Computed values

monoclinic lanthanum borate
functional: DFT-r2SCAN
computed band gap: 4.7 eV